DFT results

[DFT (r2SCAN)] W2C (P-31m), Sb substituting for W (Sb_W), 1 in 18: lattice parameter a = 5.254 Å, unit cell dimension c = 4.791 Å, average distance from the impurity site to the 3 nearest atoms = 2.371 Å, per-atom volume change ΔV/V_0 = 2.165 %
[hybrid DFT (HSE06)] Rb2Mg3GeP4 (C222), S substituting for P, 1 in 16: lattice parameter a = 6.013 Å, cell parameter along the b axis = 14.39 Å, unit cell dimension c = 6.020 Å, average distance from the impurity site to the 4 nearest atoms = 2.668 Å, per-atom volume change ΔV/V_0 = 0.558 %
[hybrid DFT (HSE06)] PtRb2H6 (Fm-3m): lattice parameter a = 8.551 Å, D_calc = 3.952 g/cm^3, nearest-neighbor distance averaged over all atoms = 1.956 Å, min. internuclear distance = 1.639 Å
[DFT (r2SCAN)] InGaN2 (Cc): lattice parameter a = 6.760 Å, cell parameter along the b axis = 11.63 Å, unit cell dimension c = 5.431 Å
[DFT (r2SCAN)] CuScRa2O4 (P4/mmm), Sn substituting for Sc (Sn_Sc), 1 in 4: lattice parameter a = 4.198 Å, unit cell dimension c = 7.972 Å, average distance from the impurity site to the 6 nearest atoms = 2.089 Å, per-atom volume change ΔV/V_0 = -0.268 %
[DFT (r2SCAN)] GaMoO4 (I4_1md): lattice parameter a = 6.400 Å, unit cell dimension c = 6.215 Å, D_calc = 5.993 g/cm^3, nearest-neighbor distance averaged over all atoms = 1.902 Å, min. internuclear distance = 1.887 Å
[hybrid DFT (HSE06)] OsMo2Te4 (P-1): lattice parameter a = 7.084 Å, cell parameter along the b axis = 7.085 Å, unit cell dimension c = 7.186 Å, D_calc = 8.281 g/cm^3, nearest-neighbor distance averaged over all atoms = 2.663 Å, mean bond length at the Mo site for 9-fold coordination = 2.728 Å
[DFT (PBEsol)] Cu3Mn4GdO12 (Im-3): lattice parameter a = 7.182 Å